Computed values

- InFeO3 (indium iron oxide) in P6_3/mmc, neutral Fe vacancy (VFe), cell size N_atoms = 30: DFT-LDA N(E) within ~0.4 eV of E_F 0.463 states/eV per atom, spin polarization ratio near the Fermi energy -51.22 %, total spin moment per cell 12.77 Bohr magnetons, maximum site-projected spin moment 2.479 Bohr magnetons
- Ta2WMoP4 (tantalum tungsten molybdenum phosphide) in Amm2, neutral Ta vacancy (VTa) (site 2 of 2), cell size N_atoms = 24: GGA-PBEsol N(E) within ~0.4 eV of E_F 0.353 states/eV per atom